Simulation summary

CaHfF6 (Fm-3m) by r2SCAN -> net spin moment 0.00 Bohr magnetons per atom
zinc arsenate (R-3m) by r2SCAN -> net spin moment 0.00 Bohr magnetons per atom